Computed values

rev-vdW-DF2 run on OH-terminated Si(111) (one OH per surface Si atom), band of the symmetric Mo-O stretch of O bonded to Mo (one mode per cell) at the reacting site after the step O-H* + MoO2Cl2 → O-MoO2Cl* + HCl, slab model with a cell area of 1.2 nm² (remark: not checked against measurements; an idealized termination; the product may have lower forms) finished: absolute IR intensity A per cell (E-field perpendicular to the surface) = 14 km/mol
DFT (PBEsol) run on Al₂O₃ (amorphous, surface OH: 7.2 nm⁻²), band of the Al-O stretch of OH bonded to Al (one mode per cell) at the reacting site before the step O-H* + SiMe3(NMe2) → O-SiMe3* + HNMe2, slab model with a cell area of 1.1 nm² (remark: not checked against measurements; one small patch, and a learned potential made the glass; rough, from few k-points) finished: in-plane IR intensity per cell (x + y) = 49 km/mol
DFT (PBEsol) run on α-cristobalite SiO2(101) with 4.9 single silanols per nm², band of the Si-O stretch of OH bonded to Si (mixed with the motion of the slab's own bonds; the higher in wavenumber of 2 such; 2 modes per cell) at the reacting site after the step O-SiMe3* + HfCl4 → O-HfCl3* + SiMe3Cl (earlier: SiMe3(NMe2) binds at O-H and loses NMe2 as HNMe2), 1.6 nm² cell (remark: not checked against measurements; the product may have lower forms) finished: absolute IR intensity A per cell (E-field perpendicular to the surface) = 4.6 km/mol
r²SCAN+rVV10 run on Ge(111):H with one H on every atop site, band of the Ge-H stretch of GeH bonded to three Ge (5 modes per cell) at the reacting site before the step Ge-H* + Hf(NMe2)4 → Ge-Hf(NMe2)3* + HNMe2, slab model with a cell area of 1.2 nm² (remark: not checked against measurements) finished: absolute IR intensity A per cell (E-field perpendicular to the surface) = 130 km/mol
DFT (PBEsol) run on β-Si3N4(0001) with 6.0 NH2 and 6.0 NH per nm², band of the rock of CH2 bonded to C and N (mixed with the rock of CH3 bonded to C; the lower in wavenumber of 2 such; one mode per cell) at the reacting site before the step N-Hf(NH2)(NEtMe)2* + NH3 → N-Hf(NH2)2(NEtMe)* + HNEtMe (earlier: Hf(NEtMe)4 binds at N-H and loses NEtMe as HNEtMe, then NH3 replaces the grafted group's NEtMe with NH2, releasing HNEtMe), 1.5 nm² cell (remark: not checked against measurements; rough, from few k-points) finished: in-plane IR intensity per cell (x + y) = 0.4 km/mol
DFT (PBEsol) run on AlN(101̄0) with 1 ML OH atop surface Al and 1 ML H atop surface N (one per site), band of the rock of CH3 bonded to N (mixed with the antisymmetric N-C stretch of CH3 bonded to N; the 3rd highest in wavenumber of 3 such; 6 modes per cell) at the reacting site after the step O-H* + Hf(NMe2)4 → O-Hf(NMe2)3* + HNMe2, slab model with a cell area of 0.9 nm² (remark: not checked against measurements; the product may have lower forms; rough, from few k-points) finished: in-plane IR intensity per cell (x + y) = 71 km/mol
DFT (PBEsol) run on adsorbate-free monoclinic HfO₂(1̄11), band of the antisymmetric C-H stretch of CH3 bonded to N (the 3rd highest in wavenumber of 3 such; 2 modes per cell) at the reacting site after the step SiMe2(NMe2)2 → SiMe2(NMe2)* + NMe2*, slab model with a cell area of 1.3 nm² (remark: not checked against measurements; the product may have lower forms) finished: absolute IR intensity A per cell (E-field perpendicular to the surface) = 8.9 km/mol
r²SCAN+rVV10 run on GaAs(110), with one OH on each top Ga and one H on each top As, band of the Ga-O stretch of OH bonded to Ga (4 modes per cell) at the reacting site before the step O-H* + SiMe3(NMe2) → O-SiMe3* + HNMe2, 1.4 nm² cell (remark: not checked against measurements) finished: absolute IR intensity A per cell (E-field perpendicular to the surface) = 66 km/mol
rev-vdW-DF2 run on clean (001) surface of Si₀.₅Ge₀.₅, 2×1-reconstructed, band of the bend of SiH bonded to two Ge and Si (the lower in wavenumber of 2 such; one mode per cell) at the reacting site after the step BH3(g) → BH2* + H* (at the two atoms of one dimer (bare Si and bare Si)), slab model with a cell area of 2.5 nm² (remark: not checked against measurements; the product may have lower forms) finished: absolute IR intensity A per cell (E-field perpendicular to the surface) = 0.2 km/mol
rev-vdW-DF2 run on clean Ru(0001), band of the Ru-O stretch of O bonded to Mo and Ru (mixed with the Mo-Cl stretch of Cl bonded to Mo; the higher in wavenumber of 2 such; one mode per cell) at the reacting site before the step MoO2Cl* → MoO2* + Cl* (earlier: MoO2Cl2 dissociates at its bond to Cl), slab model with a cell area of 1.0 nm² (remark: not checked against measurements) finished: absolute IR intensity A per cell (E-field perpendicular to the surface) = 22 km/mol
DFT (PBEsol) run on adsorbate-free monoclinic ZrO₂(1̄11), band of the rock of CH3 bonded to N (the highest in wavenumber of 3 such; one mode per cell) at the reacting site after the step SiMe3(NMe2) → SiMe3* + NMe2*, slab model with a cell area of 1.3 nm² (remark: not checked against measurements; the product may have lower forms; rough, from few k-points) finished: in-plane IR intensity per cell (x + y) = 2.7 km/mol
rev-vdW-DF2 run on clean Mo(110), band of the umbrella of CH3 bonded to C (2 modes per cell) at the reacting site after the step AlMe2(OiPr) → AlMe(OiPr)* + Me*, slab model with a cell area of 1.1 nm² (remark: not checked against measurements; the product may have lower forms) finished: absolute IR intensity A per cell (E-field perpendicular to the surface) = 6.4 km/mol
rev-vdW-DF2 run on InGaZnO₄ (amorphous, surface OH: 6.9 nm⁻²), band of the rock of CH3 bonded to Sn (the lower in wavenumber of 2 such; 2 modes per cell) at the reacting site after the step O-SnMe3* + H2O → O-SnMe2(OH)* + CH4 (earlier: SnMe4 binds at O-H and loses Me as CH4), slab model with a cell area of 1.2 nm² (remark: not checked against measurements; one small patch, and a learned potential made the glass; the product may have lower forms) finished: absolute IR intensity A per cell (E-field perpendicular to the surface) = 5.6 km/mol
DFT (PBEsol) run on bare Co(0001), band of the symmetric Co-O stretch of O bonded to three Co (one mode per cell) at the reacting site after the step MoO2Cl2 → MoOCl2* + O*, 0.8 nm² cell (remark: not checked against measurements; the product may have lower forms) finished: absolute IR intensity A per cell (E-field perpendicular to the surface) = 2.2 km/mol
r²SCAN+rVV10 run on clean Al(111), band of the bend of CH bonded to two C (the 6th highest in wavenumber of 6 such; 2 modes per cell) at the reacting site after the step RuCp2 → Ru(C5H5)* + C5H5*, slab model with a cell area of 1.1 nm² (remark: not checked against measurements; the product may have lower forms) finished: absolute IR intensity A per cell (E-field perpendicular to the surface) = 37 km/mol
r²SCAN+rVV10 run on 4H-SiC(0001) with one Si–OH bond at every outermost Si atom, band of the Si-C stretch of CH3 bonded to Si (mixed with the rock of CH3 bonded to Si; 2 modes per cell) at the reacting site after the step O-H* + SiMe3(NMe2) → O-SiMe3* + HNMe2, slab model with a cell area of 1.0 nm² (remark: not checked against measurements; an idealized termination; the product may have lower forms) finished: absolute IR intensity A per cell (E-field perpendicular to the surface) = 0.1 km/mol